Simulation summary

LAK on r²SCAN geometries gives a Ga atom (neighbours O at 1.81, 1.84, 1.85 and 1.90 Å; nearest metal Zn at 3.05 Å; 3.14 Å from the defect) at interstitial H (charge 0; as H on metal; nearest metals Zn at 1.7 Å, In at 2.2 Å, Ga at 2.7 Å, Ga at 3.1 Å and Ga at 3.2 Å) in glassy InGaZnO4 (remark: a learned potential made the glass; the structure isn't a minimum in HSE06; the isotropic part lacks core polarization; this form is never the stable one in HSE06) a ⁶⁹Ga isotropic hyperfine coupling constant of -39.5 MHz, a gallium-69 principal hyperfine value of least magnitude of -37.8 MHz, a ⁶⁹Ga hyperfine principal value (intermediate in magnitude) of -40.2 MHz and a largest-magnitude principal component of the gallium-69 hyperfine interaction of -40.6 MHz.
HSE06 on r²SCAN geometries gives a Ga atom (neighbours O at 1.87, 1.91, 1.96 and 2.02 Å; H at 1.75 Å; nearest metal Ga at 2.95 Å; 1.75 Å from the defect) at an O vacancy holding one H (charge 0; as H on metal; the missing O was bonded to 3 Ga; nearest metals Ga at 1.3 Å, Ga at 1.7 Å, Ga at 2.8 Å, Ga at 3.3 Å and Ga at 3.5 Å) in amorphous Ga-Zn oxide (Ga:Zn = 5:1) (remark: not checked against measurements; a learned potential made the glass; this method's Ga and In couplings were 30 to 70% too small in two measured radicals; the isotropic part lacks core polarization; this form is never the stable one in HSE06) a ⁶⁹Ga isotropic hyperfine coupling constant of 779 MHz, a gallium-69 principal hyperfine value of least magnitude of 749 MHz, a ⁶⁹Ga hyperfine principal value (intermediate in magnitude) of 751 MHz and a largest-magnitude principal component of the gallium-69 hyperfine interaction of 838 MHz.
r2SCAN predicts that a Ga atom (neighbours O at 1.82, 1.86 and 1.93 Å; nearest metal Ga at 2.78 Å; 1.76 Å from the defect) with the most spin in its sphere at an O vacancy (charge +1; the missing O was bonded to 2 Ga; nearest metals Ga at 1.8 Å, Ga at 1.9 Å, Ga at 2.6 Å, Ga at 3.6 Å and Ga at 3.6 Å) in glassy Ga2O3 (remark: not checked against measurements; a learned potential made the glass; the structure isn't a minimum in HSE06; this method's Ga and In couplings were 30 to 70% too small in two measured radicals; the isotropic part lacks core polarization; this form is never the stable one in HSE06) has a ⁶⁹Ga isotropic hyperfine coupling constant of 2062 MHz, a gallium-69 principal hyperfine value of least magnitude of 1985 MHz, a ⁶⁹Ga hyperfine principal value (intermediate in magnitude) of 1986 MHz and a largest-magnitude principal component of the gallium-69 hyperfine interaction of 2215 MHz.
r2SCAN gives a Ga atom (neighbours O at 1.84, 1.86 and 1.90 Å; nearest metal Ga at 2.91 Å; 1.82 Å from the defect) with the most spin in its sphere at an O vacancy (charge +1; the missing O was bonded to 3 Ga; nearest metals Ga at 1.8 Å, Ga at 1.8 Å, Ga at 2.0 Å, Ga at 3.3 Å and Ga at 3.5 Å) in a-InGaO (In:Ga = 1:5) (remark: not checked against measurements; a learned potential made the glass; this method's Ga and In couplings were 30 to 70% too small in two measured radicals; the isotropic part lacks core polarization; this form is never the stable one in HSE06) a ⁶⁹Ga isotropic hyperfine coupling constant of 2190 MHz, a gallium-69 principal hyperfine value of least magnitude of 2116 MHz, a ⁶⁹Ga hyperfine principal value (intermediate in magnitude) of 2121 MHz and a largest-magnitude principal component of the gallium-69 hyperfine interaction of 2332 MHz.
r2SCAN predicts that a Ga atom (neighbours O at 1.82, 1.83, 1.84 and 2.10 Å; nearest metal Ga at 2.83 Å; 2.32 Å from the defect) at an O vacancy (charge +1; the missing O was bonded to 3 Ga; nearest metals Ga at 1.9 Å, Ga at 2.3 Å, Zn at 2.8 Å, Ga at 3.0 Å and Zn at 3.4 Å) in a-GaZnO (Ga:Zn = 1:1) (remark: not checked against measurements; a learned potential made the glass; this method's Ga and In couplings were 30 to 70% too small in two measured radicals; the isotropic part lacks core polarization; this form is never the stable one in HSE06) has a ⁶⁹Ga isotropic hyperfine coupling constant of 65.6 MHz, a gallium-69 principal hyperfine value of least magnitude of 61.4 MHz, a ⁶⁹Ga hyperfine principal value (intermediate in magnitude) of 61.5 MHz and a largest-magnitude principal component of the gallium-69 hyperfine interaction of 73.9 MHz.
HSE06 on r²SCAN geometries predicts that a Ga atom (neighbours O at 1.79, 1.82, 1.85 and 1.89 Å; nearest metal Ga at 3.08 Å; 3.15 Å from the defect) at interstitial H (charge 0; as H on metal; nearest metals Zn at 1.8 Å, Ga at 2.4 Å, Ga at 2.6 Å, Ga at 3.1 Å and Ga at 3.3 Å) in amorphous InGaZnO_x (In/Ga/Zn molar ratio 1/3/2) (remark: a learned potential made the glass; this method's Ga and In couplings were 30 to 70% too small in two measured radicals; the isotropic part lacks core polarization; this form is never the stable one in HSE06) has a ⁶⁹Ga isotropic hyperfine coupling constant of -20.1 MHz, a gallium-69 principal hyperfine value of least magnitude of -18.8 MHz, a ⁶⁹Ga hyperfine principal value (intermediate in magnitude) of -20.3 MHz and a largest-magnitude principal component of the gallium-69 hyperfine interaction of -21.1 MHz.